Calculated properties

Task: estimate the LDA result for a (001)-oriented film of RhCo (about 8 Å thick ({10-11} on the underlying hexagonal axes), with Pt for the outermost Co).
Answer: total magnetic moment per atom 0.65 μB per atom

Task: estimate the PBE result for a (110)-oriented film of NiFe (about 9 Å thick ({100} on the underlying cubic axes), with Cu for the outermost Fe).
Answer: total magnetic moment per atom 1.11 μB per atom

Task: estimate the PBE result for Be<sub>2</sub>MnCo(110) surface in Fm-3m (7.4 Å film).
Answer: total magnetic moment per atom 0.84 μB per atom

Task: estimate the LAK result for HfVO4 in Pmc21.
Answer: total magnetic moment per atom 0.17 μB per atom